DFT results

crystal, space group, functional, largest atomic moment [μB], magnetisation [T], size of the spin polarisation at Fermi level [%], lead of parallel spins over the best other order [meV per magnetic atom]
Mn4RuAl5, P4/m, r2SCAN, 3.20, 0.00, 0.00, -15
YMnSi, P4/nmm, r2SCAN, 3.59, 0.00, 0.00, -164